We ran DFT-r2SCAN on La3RhAl3Ge2 (P-62m, hexagonal) and found that its nearest-neighbour Rh–Al distance is 2.72 angstrom, its nearest-neighbour Al–Ge distance is 2.94 angstrom and its nearest-neighbour La–Rh distance is 2.99 angstrom.
We ran DFT-r2SCAN on NaPbP3O9 (P-1, triclinic) and found that its nearest-neighbour P–O distance is 1.48 angstrom, its nearest-neighbour Na–O distance is 2.27 angstrom and its nearest-neighbour Pb–O distance is 2.46 angstrom.
We ran DFT-r2SCAN on ScRu2RhC (P4/mmm, tetragonal) and found that its nearest-neighbour Rh–C distance is 2.02 angstrom, its nearest-neighbour Ru–C distance is 2.03 angstrom and its nearest-neighbour Sc–Ru distance is 2.86 angstrom.
When Ba6Sr12Ca (R-3, rhombohedral) is calculated with DFT-r2SCAN, the smallest strontium–strontium separation d_min is 4.14 angstrom and the nearest-neighbour Ba–Ca distance is 4.16 angstrom.